Within GGA-PBE, a two-dimensional crystal of Ti₂N₂ClBr is found to have a lattice constant a of 3.326 Å, a unit cell dimension b of 3.956 Å and a vertical distance between the top and bottom atoms of 5.367 Å.